{"formula": "HfBa4O6", "sg": "No. 167", "xc": "HSE06", "calculated lowest direct bandgap [eV]": 4.573}